RPBE-D3//r2SCAN+rVV10 predicts that HNMe2 adsorbed on α-cristobalite SiO2(101) with 4.9 Si-CH3 per nm² (molecular adsorption, coverage 0.61 nm⁻²) (remark: not checked against measurements) has an electronic adsorption energy ΔE_ads, exothermic negative of -0.41 eV.